First-principles data

SCAN gives Mo2FeB2 (molybdenum iron boride) (No. 127) (-1% uniaxial strain along [100]) a density of states within about 0.2 eV of the Fermi level of 0.461 states/eV per atom, a spin polarisation near the Fermi level of 0.49 % and a largest spin moment on one atom of 2.028 μB.